Simulation summary

* La2Mg4RhAu [Amm2]: DFT-r2SCAN ħω_p (intraband, unscreened) 2.96 eV, minimum principal-axis bare plasma energy ħω_p,min 2.17 eV, lowest-energy plasmon 11.10 eV, −Re(ε)/Im(ε) at a wavelength of 633 nm 0.16, opaque-surface solar absorptance α_sol 39 %, luminous transmittance of a 10 nm thick film 25 %